AsNi3S (Pmc21, No. 26), (110) face, thickness t = 9.5 Å | r²SCAN | electron work function 4.9 eV
BaLa2O2 (I4/mmm), (101) surface, 12.2 Å film | r2SCAN-L | electron work function 2.3 eV
GaN6Sc5 (C2/m, No. 12), (010) face, thickness t = 4.7 Å | r²SCAN (remark: doubtful) | electron work function 3.4 eV
Ir8Ru (I4/mmm, No. 139), (110) face, thickness t = 11.5 Å | HISS | electron work function 5.8 eV
ordered Hf0.5Ti0.5N (I41/amd, No. 141), (001) face, thickness t = 4.4 Å | PBEsol | electron work function 2.7 eV
Pd4Pt4Zn (I4/mmm, No. 139), (110) face, thickness t = 11.6 Å | vdW-DF2 | electron work function 5.6 eV
AlCo2Ti, (100) slab, film thickness ~9 Å, plane indexed on the ordered lattice | MS0 (remark: doubtful: the cells may be in different spin or electronic states, so their differences needn't come from the stated change) | electron work function 4.4 eV
Sc2Ag2C, (11-20) film, about 10 Å thick (on the ordered crystal's own axes) | PBEsol | electron work function 3.1 eV
CaCo2Si2, (100) slab, about 10 Å thick, with nickel in place of the outermost cobalt | LDA | electron work function 3.9 eV
GaMnSn, (001) slab, about 12 Å thick, with germanium in place of the outermost tin | r²SCAN | electron work function 4.8 eV
SeTh, (110) slab, about 10 Å thick, with hafnium in place of the outermost thorium | HSE06 | electron work function 3.1 eV
WRu3Al2, (110) film, about 8 Å thick ({110} on the underlying cubic axes), with Ga for the outermost Al | HISS | electron work function 5.0 eV
InRuSc (I4mm, No. 107), (110) face, thickness t = 11.8 Å | PBEsol | electron work function 4.2 eV
Zr5CN4 (Immm), (010) surface, 4.6 Å film | r2SCAN+D3(BJ)-ATM | electron work function 2.4 eV
C2Ge2Nb3Ti (P3m1, No. 156), (11-20) face, thickness t = 4.7 Å | PBEsol | electron work function 3.8 eV
Nb6MoCr (I4/mmm), (100) surface, 11.3 Å film | PBEsol | electron work function 4.5 eV
NiTi4Zn (P4/mmm, No. 123), (110) face, thickness t = 4.2 Å | SG4 | electron work function 4.0 eV
CaGa2Pt2 (P4/nmm, No. 129), (100) face, thickness t = 8.2 Å | LDA | electron work function 4.1 eV
HgYb (Pm-3m, No. 221), (110) face, thickness t = 10.4 Å | PBEsol | electron work function 3.4 eV
HT-GePtTi, (010) face, thickness t = 5.8 Å | MS-PBEl | electron work function 4.4 eV
Zn2InAl2, (100) film, about 10 Å thick (on the ordered crystal's own axes), with Mg for the outermost In | HSE06 | electron work function 4.4 eV
Ba3Ag4Sn2 (C2/m), (010) surface, 4.8 Å film | HSE06 | electron work function 2.7 eV
Zr4TiZn (P4/mmm), (110) surface, 4.4 Å film | PBEsol | electron work function 3.9 eV
NbS8Zr3 (R-3m, No. 166), two-dimensional structure, number of layers: 2 | v2-sregTM | electron work function 5.5 eV
Mn3Sn2, (10-11) slab, about 9 Å thick, with silicon in place of the outermost tin | r²SCAN (remark: doubtful: the result may owe much to the strain of another method's geometry) | electron work function 4.4 eV
Nb2Ni6Ta5, (10-11) slab, slab thickness of about 8 Å, indexed in the ordered cell, Nb atoms nearest the surface replaced with Mo | LDA | electron work function 4.7 eV
GeSc (I41/amd, No. 141), (101) face, thickness t = 7.6 Å | r2SCAN+SOC | electron work function 2.8 eV
MgPtRhSc (F-43m, No. 216), (110) face, thickness t = 6.7 Å | MS-B86bl | electron work function 4.1 eV
AuBi4Pd (P21/c, No. 14), (001) face, thickness t = 10.2 Å | PBEsol | electron work function 3.9 eV
TiNb4C4 (I4/m), (001) surface, 4.4 Å film | r²SCAN (remark: doubtful) | electron work function 3.4 eV
Nb4Pt (Fmmm, No. 69), (100) face, thickness t = 6.9 Å | HSE06 | electron work function 3.7 eV
LaCoAl (P21/c), (100) surface, 9.4 Å film | r2SCAN+rVV10 | electron work function 2.7 eV